First-principles data

Q: What does r2SCAN+rVV10 give for a gain peak (mostly the antisymmetric stretch of H bonded to two Si) in the infrared difference spectrum (after less before, reacting groups only, field normal to the surface, 20 cm-1 line width) of the step SiH3* → SiH* + H2(g) (at two bonded surface atoms (Si-SiH3 and Si-H)) on Si(110) with adsorbed H covering the rest of the surface (in-plane cell area of 1.3 nm²) (remark: not checked against measurements; this method's intensities are noisy on Si and Ge, and weak ones by twofold or more; the product may have lower forms)?
A: The increase in IIR per cell, reported as one line of the same peak amplitude is 57 km/mol.

Q: What does r2SCAN+rVV10 give for a gain peak (mostly the Si-H stretch of SiH2 bonded to Cl and O) in the infrared difference spectrum (after less before, reacting groups only, field normal to the surface, 20 cm-1 line width) of the step O-H* + SiH2Cl2 → O-SiH2Cl* + HCl on hydroxylated α-Al2O3(0001) surface with 15.3 bridging OH groups per nm² (in-plane cell area of 1.4 nm²) (remark: not checked against measurements; the product may have lower forms)?
A: The increase in IIR per cell, reported as one line of the same peak amplitude is 5.3 km/mol.

Task: estimate the r2SCAN+rVV10 result for a gain peak (mostly the O-H stretch of OH bonded to Si; the lower in wavenumber of 2 such) in the infrared difference spectrum (after less before, reacting groups only, field normal to the surface, 20 cm-1 line width) of the step O-Hf(C5H5)(NMe2)2* → O-HfH(C5H5)(NMe2)* + MeN=CH2 (earlier: HfCp(NMe2)3 binds at O-H and loses NMe2 as HNMe2) on (101) surface of α-cristobalite SiO2 with 4.9 Q³ silanols/nm² (in-plane cell area of 1.6 nm²) (remark: not checked against measurements; the product may have lower forms).
Answer: increase in IIR per cell, reported as one line of the same peak amplitude 43 km/mol

Task: estimate the r2SCAN+rVV10 result for a gain peak (mostly the N-C stretch of CH3 bonded to N) in the infrared difference spectrum (after less before, reacting groups only, field normal to the surface, 20 cm-1 line width) of the step Hf(NEtMe)4 → Hf(NEtMe)3* + NEtMe* on pristine β-Si3N4(0001) (in-plane cell area of 1.5 nm²) (remark: not checked against measurements; the product may have lower forms).
Answer: increase in IIR per cell, reported as one line of the same peak amplitude 25 km/mol

Task: estimate the r2SCAN+rVV10 result for a gain peak (mostly the Ge-H stretch of GeH bonded to three Ge) in the infrared difference spectrum (after less before, reacting groups only, field normal to the surface, 20 cm-1 line width) of the step Ge-H* + HfCl4 → Ge-HfCl3* + HCl on dimerized Ge(100) slab (2×1 reconstruction, one terminal H per dimer atom) (in-plane cell area of 1.3 nm²) (remark: not checked against measurements; this method's intensities are noisy on Si and Ge, and weak ones by twofold or more; the product may have lower forms).
Answer: increase in IIR per cell, reported as one line of the same peak amplitude 14 km/mol

Task: estimate the r2SCAN+rVV10 result for a gain peak (mostly the antisymmetric deformation of CH3 bonded to C) in the infrared difference spectrum (after less before, reacting groups only, field normal to the surface, 20 cm-1 line width) of the step OH* + EtSH → SEt* + H2O on hydroxylated monoclinic HfO2(-111), with 2.3 terminal OH and 2.3 bridging OH per nm² (1.3 nm² cell) (remark: not checked against measurements; the product may have lower forms).
Answer: increase in IIR per cell, reported as one line of the same peak amplitude 5.7 km/mol